Simulation summary

Calculations on a silver-on-zirconium substitution in monoclinic zirconia (P2_1/c) (charge -2, spin 1/2, about C1 symmetry, nucleus: O with 4 Zr at 2.12 to 2.28 Å, 4.49 Å from the atom with the most spin) with HSE06 yield an isotropic ¹⁷O hyperfine coupling a of -3.89 MHz, an axial ¹⁷O hyperfine coupling b (A∥ = a + 2b) of -1.89 MHz, a quadrupole coupling eQVzz/h of ¹⁷O of -0.73 MHz, a field-gradient asymmetry η of 0.35, a net spin on the atom (in its Voronoi cell) of 0.011 electrons and a net s spin on the atom (in its PAW sphere) of 0.001 electrons. With DD-PBE0 on HSE06 geometries, we obtain for a scandium-on-hafnium substitution in hafnium oxide (HfO2) (Pca2_1) (charge 0, spin 1/2, about C1 symmetry, nucleus: O with 3 Hf at 2.04 to 2.16 Å, 2.74 Å from the atom with the most spin) (remark: a lower, rearranged state exists; the electron may be partly the host's own) an isotropic ¹⁷O hyperfine coupling a of -5.01 MHz, an axial ¹⁷O hyperfine coupling b (A∥ = a + 2b) of -4.95 MHz, a quadrupole coupling eQVzz/h of ¹⁷O of 2.34 MHz and a net spin on the atom (in its Voronoi cell) of 0.026 electrons.